DFT results

Q: What does r2SCAN+rVV10//rev-vdW-DF2 give for the reaction N2H4* → 2 NH2* on Mo(110) precovered with 3.6 PF3 per nm² (1.12 nm² cell) (remark: the same calculation in rev-vdW-DF2 missed its lab check on clean surfaces' barriers)?
A: The transition-state energy relative to the adsorbed reactant is 0.60 eV, the reverse activation barrier from the separately adsorbed products is 2.85 eV and the ΔE_TS relative to the clean surface (gas-phase reference for both) is -0.45 eV.

Task: estimate the rev-vdW-DF2 result for the loss of one H atom from adsorbed CH3OH to the Ru(0001) surface, leaving CH2OH* and H*, at a fluorine precoverage of 11.8 atoms per nm² (1.02 nm² surface supercell) (remark: this method missed its lab check on clean surfaces' barriers; the barrier may be too high, as the path starts above the reactants' lowest state).
Answer: transition-state energy relative to the adsorbed reactant 1.45 eV and ΔE_TS relative to the clean surface (gas-phase reference for both) 0.12 eV

Q: What does optB88-vdW//rev-vdW-DF2 give for the loss of one H atom from adsorbed NH3 to the Ir(211) surface, leaving NH2* and H*, at a fluorine precoverage of 14.6 atoms per nm² (1.09 nm² surface supercell) (remark: the same calculation in rev-vdW-DF2 missed its lab check on clean surfaces' barriers; the layer has a lower arrangement that the search missed; the barrier may be too high, as the path starts above the reactants' lowest state; the surface itself rearranges; the layer rearranges into a higher form than its reference, and a lower one may exist)?
A: The transition-state energy relative to the adsorbed reactant is 3.13 eV, the transition-state energy relative to the gas-phase reactant is 0.35 eV and the ΔE_TS relative to the clean surface (gas-phase reference for both) is 0.82 eV.